DFT results

Cu3Au-type LiAu₃ by r²SCAN → R at λ = 450 nm 45 %, R at λ = 550 nm 70 %, R at λ = 633 nm 88 %, R at λ = 650 nm 89 %